DFT results

Q: What does rev-vdW-DF2 give for Si/Ti-terminated TiSi(210) with one Si atom 0.7 Å below the surface replaced by Sn (unit-cell axes b < c < a)?
A: The height of Sn above the clean surface's top atoms is -0.03 Å, the displacement of Sn from the lattice site is 0.65 Å, the distance from Sn to the nearest Si is 2.53 Å, the distance from Sn to the nearest Ti is 2.62 Å, the Bader charge of Sn is -0.70 e and the largest displacement of a host atom is 0.17 Å.